Computed values

According to r2SCAN, a free-standing 1.11 nm thick (0001) film of MoP (P-6m2) (7 atomic layers, both faces Mo-terminated, with 5.5 F atoms/nm² adsorbed in an ordered layer on the top face) (remark: magnetic here, unlike the bulk, perhaps spuriously) has a height of F above the film's highest atom of 1.46 Å and a shortest distance from adsorbed F to Mo of 2.24 Å.

According to r2SCAN, a freestanding 1.29 nm (100) film of AlNi (Pm-3m) (9 atomic layers, both faces Al-terminated, with 6.1 F atoms/nm² adsorbed in an ordered layer on the top face) has a height of F above the film's highest atom of 1.68 Å and a shortest distance from adsorbed F to Al of 1.68 Å.